First-principles data

Q: What does PBEsol, harmonic give for PtTaSi (space group No. 62) (element: Pt)?
A: The 1D u_rms (Pt, 298 K, PBEsol) is 0.069 Å.